DFT results

When BaPtTe (11-20) (space group P63/mmc) (thickness t = 4.6 Å) is calculated with MGGAC, the IP is 3.24 eV.

We ran LDA on Co7Cu (100) (space group Imm2) (thickness t = 6.1 Å) and found that its D(E) averaged from about 0.2 eV below to about 0.2 eV above EF is 1.258 states/eV per atom, its spin polarisation near the Fermi level is -74.52 % and its maximum spin magnetic moment on a single atom is 1.886 μB.

When CoNi2Se4 (010) (space group C2/m) (thickness t = 7.2 Å) is calculated with HSE, the D(E) averaged from about 0.2 eV below to about 0.2 eV above EF is 0.271 states/eV per atom.

We ran OFR2 on Nb replacing W (site 1 of 3) in W3Rh5 (space group Amm2) (substitution level 1/12) and found that its D(E) averaged from about 0.4 eV below to about 0.4 eV above EF is 0.764 states/eV per atom.

We ran r²SCAN+rVV10 on ZrGeO4 (110) (space group I41/amd) (thickness t = 7.1 Å) and found that its IP is 8.00 eV.

When a thin film exposing the (10-10) face of Cu7Zn2 (thickness t ≈ 12 Å) is calculated with GGA-PBEsol, the lattice parameter along the a axis is 2.555 angstrom, the unit-cell edge length b is 6.930 angstrom, the mean nearest-neighbor separation is 2.444 angstrom and the height difference Δz between the highest and lowest atoms is 10.33 angstrom.

We ran HISS on SrCo2Ga2 (100) (space group I4/mmm) (thickness t = 6.2 Å) and found that its electron work function is 3.57 eV.

We ran WC on wurtzite-derived BeSiN2 (100) (thickness t = 7.5 Å) (remark: doubtful: it includes the strain energy of another functional's geometry) and found that its E_surf is 2.76 J/m^2.